Simulation summary

| formula | space group | theory | result |
|---|---|---|---|
| Tl₂Ba₃SrCu₂HgO₁₀ | I4mm | r2SCAN+U | energy above hull 11 meV/atom; density 7.34 g/cm³; formation energy with spin-orbit coupling -1.764 eV/atom |
| MgS₂O₆·6H₂O | P1̄ | DFT-HSE06 | calculated least direct gap 7.38 eV; calculated band gap with spin-orbit coupling 7.30 eV |
| CrAu₃ | Pm3̄m | DFT-r2SCAN | sizes of spin moments (with spin-orbit coupling, Cr) 3.91 μB; net spin moment (with spin-orbit coupling) 4.60 μB per formula unit |
| Co2Ti3W(PO4)6 | R3 | r2SCAN+U | log moment slope with log volume 0.19; hydrostatic bulk modulus 133 GPa |